First-principles data

We ran rev-vdW-DF2 on Sc3InTe6 [R3m, rhombohedral] and found that its E_f is -0.9 eV atom⁻¹. When RbYIn2Cl6 [R3] is calculated with WC (remark: doubtful: it includes the strain energy of another functional's geometry), the E_f is -1.7 eV atom⁻¹. When Cu3In2Sb [P4/mmm, tetragonal] is calculated with LAK (remark: doubtful: it includes the strain energy of another functional's geometry), the E_f is 0.3 eV atom⁻¹. We ran rev-vdW-DF2 on ScBr2I [C2/m] and found that its E_f is -1.9 eV atom⁻¹.